First-principles data

Task: estimate the rev-vdW-DF2 result for the band of the antisymmetric deformation of CH3 bonded to Si (2 modes per cell) at the reacting site after the step SiH3CH3(g) → SiH2CH3* + H* (at neighbouring atoms of two dimers in one row (bare Si and bare Ge)) on clean (2 × 1) Si(001) surface (2.4 nm² supercell) (remark: not checked against measurements; the product may have lower forms).
Answer: infrared intensity (per cell, field normal to the surface) 0.0 km/mol

Q: What does PBEsol give for the band of the antisymmetric deformation of CH3 bonded to O (mixed with the umbrella of CH3 bonded to O; 16 modes per cell) on (101) surface of α-cristobalite SiO2 with 4.9 OCH3 groups per nm² (1.6 nm² supercell) (remark: not checked against measurements; rough, from few k-points)?
A: The infrared intensity (per cell, summed over both in-plane directions) is 84 km/mol.

Q: What does PBEsol give for the band of the N-H stretch of NH bonded to two Si (3 modes per cell) on amorphous Si3N4 with 4.3 F and 4.3 NH per nm² (1.2 nm² supercell) (remark: not checked against measurements; one small patch, and a learned potential made the glass)?
A: The infrared intensity (per cell, field normal to the surface) is 53 km/mol.

Q: What does rev-vdW-DF2 give for the band of the O-H stretch of OH bonded to two Al (the higher in wavenumber of 2 such; 2 modes per cell) at the reacting site before the step O-H* + MoOCl4 → O-MoOCl3* + HCl on α-Al2O3(0001) (hydroxylated, bridging OH: 15.3 nm⁻²) (1.4 nm² supercell) (remark: not checked against measurements)?
A: The infrared intensity (per cell, field normal to the surface) is 21 km/mol.